Computed values

- CdAlSbTe in R3m: r²SCAN rigidity modulus 22 GPa, Young's modulus E 58 GPa